First-principles data

Compound  Space group  Theory  Average plasma frequency [eV]
BiTe (bismuth monotelluride)  P-3m1, no. 164  r2SCAN+rVV10, from the Fermi surface  0.33
GaTa$_{4}$Te$_{4}$Se$_{4}$  F-43m, no. 216  r2SCAN, from the Fermi surface  0.55